Computed values

When Ga$_{3}$ZnGe$_{2}$Te$_{2}$ (space group No. 5) is calculated with r2SCAN+rVV10, the compression modulus is 54 GPa.
We ran DFT-r2SCAN on TiZr$_{4}$N$_{5}$ (space group No. 87) and found that its compression modulus is 263 GPa.
We ran r2SCAN+U on V$_{6}$AuAgBa$_{10}$O$_{24}$ (space group No. 147) and found that its compression modulus is 58 GPa.
When TiBiSbO$_{6}$ (space group No. 149) is calculated with r2SCAN+rVV10, the compression modulus is 153 GPa.
When KNiO2 (space group Pmmn) is calculated with r2SCAN+U, the compression modulus is 71 GPa.
We ran DFT-r2SCAN on Cu$_{2}$Ge (space group No. 62) and found that its compression modulus is 107 GPa.
When AlGaN$_{2}$ (space group No. 156) is calculated with DFT-r2SCAN, the compression modulus is 204 GPa.
When Cu$_{3}$SiAsSe$_{3}$ (space group No. 31) is calculated with DFT-r2SCAN, the compression modulus is 73 GPa.
We ran r2SCAN+rVV10 on InSiSe$_{3}$ (space group No. 148) and found that its compression modulus is 33 GPa.
When PtPdS$_{2}$ (space group No. 84) is calculated with DFT-r2SCAN, the compression modulus is 135 GPa.
When Ba3N2 (space group R-3c) is calculated with r2SCAN+rVV10, the compression modulus is 45 GPa.
When AlCo$_{3}$O$_{6}$ (space group No. 148) is calculated with DFT-r2SCAN, the compression modulus is 272 GPa.
We ran DFT-r2SCAN on LaSiO (space group Cmcm) and found that its compression modulus is 74 GPa.
We ran DFT-r2SCAN on Co$_{2}$MnNb (space group No. 225) and found that its compression modulus is 189 GPa.
We ran DFT-r2SCAN on Ag$_{2}$Li$_{3}$NaSb$_{2}$ (space group No. 115) and found that its compression modulus is 47 GPa.
We ran DFT-r2SCAN on zincblende manganese monoselenide and found that its compression modulus is 52 GPa.
We ran r2SCAN+rVV10 on Zr$_{2}$Cl$_{3}$ (space group No. 164) and found that its compression modulus is 42 GPa.
When Mn$_{7}$Co$_{3}$O$_{11}$ (space group No. 1) is calculated with r2SCAN+U, the compression modulus is 128 GPa.
We ran DFT-r2SCAN on Li2MgGa (space group P-43m) and found that its compression modulus is 37 GPa.
We ran DFT-r2SCAN on SnCdP$_{14}$ (space group No. 62) and found that its compression modulus is 26 GPa.
When Re$_{4}$CN (space group No. 187) is calculated with DFT-r2SCAN, the compression modulus is 423 GPa.
We ran r2SCAN+U on HfNiNa$_{2}$O$_{4}$ (space group No. 10) and found that its compression modulus is 116 GPa.
We ran DFT-r2SCAN on Ba$_{2}$SiSb$_{4}$ (space group No. 12) and found that its compression modulus is 27 GPa.
When BaSnV2O7 (space group Pc) is calculated with r2SCAN+rVV10, the compression modulus is 41 GPa.